First-principles data

| Formula | Symmetry | Case | Method | Remark | Result | measured |
|---|---|---|---|---|---|---|
| orthorhombic copper germanium selenide (010) | - | - | RPBE | - | E_ads(O) from RPBE 2.19 eV; ΔE_OH* (RPBE) 1.20 eV; RPBE-calculated ΔE_ads(O) − ΔE_ads(OH) 0.99 eV | - |
| AsSbU (101) | P4/nmm, tetragonal | - | r2SCAN+rVV10 | - | electron work function 4.8 eV | - |
| L12 CrPd3 | Pm-3m, cubic | - | DFT (r2SCAN) | - | maximum magnetic moment on an individual atom 3.43 Bohr magnetons; magnetization 0.00 T; modulus of the electron spin polarization P(EF) 0.00 %; FM stabilisation energy against the most favourable competing order -141 meV per magnetic atom | - |
| Sr3Cu2Sc2O5S2 | I4/mmm | (103) surface | DFT (r2SCAN) | - | surface energy γ 0.9 J m⁻² | - |
| S3V (101) | P21/m, monoclinic | - | r2SCAN+D4 | may be polar | surface energy γ 0.4 J m⁻² | - |
| olivine-type Mg2SiS4 | Pnma | - | r2SCAN+rVV10 | - | shear modulus G 34 GPa; Young's modulus E 87 GPa | - |
| HgBeSe2 | I-42d | - | DFT (r2SCAN) | - | average volume per atom 22 Å³ per atom | - |
| CuAu-ordered InAlAs2 | P-4m2 | - | hybrid DFT (HSE06) | - | calculated direct gap Eg^dir 1.53 eV | - |
| Ba2CuO4Sc | P4/mmm, tetragonal | - | r2SCAN+rVV10 | - | density ρ 5.53 g cm⁻³; E_compound − E_competing phases -32 meV/atom; cohesive energy per atom 5.88 eV atom⁻¹ | - |
| Li5Pd5Sr2 | Pmmm, orthorhombic | interstitial Si atom | DFT (r2SCAN) | with one Li atom pushed out of its site | lattice volume expansion due to a single silicon interstitial 7.3 Å^3 | - |
| C3N2Zr5 | R-3m, rhombohedral | interstitial F atom | DFT (r2SCAN) | - | binding energy for single-F insertion 0.80 eV; lattice volume expansion due to a single fluorine interstitial 11.1 Å^3; net spin moment change of the simulation cell after inserting one fluorine atom 0.00 Bohr magnetons | - |
| CuKTe2 | P42/ncm, tetragonal | - | r2SCAN+rVV10 | - | shear modulus G 11 GPa; Young's modulus E 29 GPa | - |
| Bi2SbTe | R-3m, rhombohedral | neutral Bi vacancy | r2SCAN+rVV10 | - | change in net spin moment caused by a single vacancy 0.00 Bohr magnetons | - |
| AgZnGaTe3 | I-42d | - | r2SCAN+rVV10 | - | bulk modulus 50 GPa | - |
| tricalcium dinitride | C2/m, monoclinic | - | the study of doping limits (r2SCAN, against HSE06's band edges) | - | n-type pinning energy below the CBM 0.33 eV; E_pin(p-type) − E_VBM 0.55 eV; doping limit (lesser of n-type and p-type) 0.33 eV | - |
| YCu2ScTe4 | P2/m | neutral Cu vacancy, Cu-rich | r2SCAN+rVV10 | - | E_f -0.2 eV | - |
| MoNb2Ti3 (013) | P21/m, monoclinic | - | DFT (r2SCAN) | - | electron work function 4.5 eV | - |
| Al8Ge | I4/mmm, tetragonal | - | revTPSS | - | average volume per atom 16 Å³ per atom | - |
| Sb10Se3 | R-3m | - | r2SCAN+D4 | - | shear modulus G 23 GPa; Young's modulus E 57 GPa | - |
| Ge2Hf2Zr | P4/mbm, tetragonal | - | DFT (r2SCAN) | - | E_form -0.8 eV atom⁻¹ | - |
| F6PtZn | R-3, rhombohedral | - | r2SCAN+rVV10 | - | net magnetic moment μ 0.0 μ_B/atom | - |
| O4SnTi | P2/c, monoclinic | - | hybrid DFT (HSE06) | - | calculated direct gap Eg^dir 4.65 eV; density ρ 5.84 g cm⁻³; E_compound − E_competing phases 32 meV/atom | - |
| Li8Nb7O24Ta | R3, rhombohedral | substitutional Ti impurity at the Ta site | r2SCAN, against HSE06's band edges | - | donor ionization energy 3.79 eV; energy of the defect's acceptor level (E_VBM = 0) 1.24 eV; deepest defect level measured from the nearest band edge 1.24 eV | - |
| CdCu2Se2SiTe2 | C2, monoclinic | - | r2SCAN+rVV10 | - | average volume per atom 25 Å³ per atom | - |
| 1T-PtS2 | P-3m1 | - | r2SCAN+rVV10 | - | density ρ 7.68 g cm⁻³; E_compound − E_competing phases -100 meV/atom; cohesive energy per atom 4.51 eV atom⁻¹ | density 7.66 g/cm³ (298 K), cohesive energy 4.25 eV per atom (heats of formation) |
| Hf4TaN4 | I4/m | (120) surface, slab: large | RPBE | - | E_ads(H) from RPBE -1.45 eV | - |
| CdHg2SeTe2 | Cmc21, orthorhombic | - | hybrid DFT (HSE06) | - | calculated direct gap Eg^dir 0.42 eV; calculated SOC-corrected band gap 0.19 eV | - |
| sodium indium double tungstate | P2/c, monoclinic | neutral O vacancy | DFT (r2SCAN) | - | change in net spin moment caused by a single vacancy 0.00 Bohr magnetons | - |
| La7Ta3W4O30 | P-1 | - | r2SCAN+rVV10 | - | bulk modulus 130 GPa | - |
| La3O3Se | C2/m, monoclinic | - | DFT (r2SCAN) | - | bulk modulus 53 GPa | - |
| 1T-moly disulfide (10-13) | - | - | r2SCAN+rVV10 | perhaps lowered by a distortion | surface energy γ 0.3 J m⁻² | - |
| GeHf3 (100) | P42/n, tetragonal | - | DFT (r2SCAN) | - | surface energy γ 2.0 J m⁻² | - |